Calculated properties

When Ca2ZnAsN (P4/mmm) is calculated with r²SCAN, the K0 is 78 GPa.
When Ba3In2O5F2 (#139) is calculated with r²SCAN, the K0 is 97 GPa.